Task: estimate the r²SCAN result for ordered Zn0.75Cd0.25O (P-43m).
Answer: mean lattice thermal conductivity at 300 K 16.18 W/(m K) and mean lattice thermal conductivity at 300 K with a single isotope of each element 17.36 W/(m K)

Task: estimate the PET-OMAD-S+D3(BJ) (machine-learned potential) result for ordered CdS0.6Te0.4 (I-4m2) (-0.75% uniaxial strain along [001]).
Answer: volume 27.3 Å³ per atom

Task: estimate the r²SCAN result for GeO3Sn (R-3c).
Answer: volume 12.5 Å³ per atom

Q: What does r²SCAN give for the sodium copper selenide NaCuSe (Cmcm) (at 6 GPa)?
A: The lattice constant a is 5.563 Å, the lattice constant b is 7.153 Å, the lattice constant c is 5.561 Å, the density is 4.968 g/cm³, the mean distance to the nearest neighbour is 2.445 Å and the shortest distance from Se to its first shell of neighbours is 2.260 Å.